DFT results

- bare Ru(0001), surface Ru atom (bonded to 9 Ru, and to Cl and Nb of the adsorbate; 0.1 Å above the adsorbate-free surface's top heavy atom; one of 2 alike) beside intact adsorbed NbCl5, coverage 0.99 per nm²: RPBE ΔSCF on r2SCAN+rVV10 geometries (remark: its lab check passed, but had no case like this) Ru 3d5/2 core-level binding energy (CLBE, Fermi-level reference, aligned to one measured peak) 279.77 eV, XPS chemical shift of Ru 3d5/2 from the substrate component -0.23 eV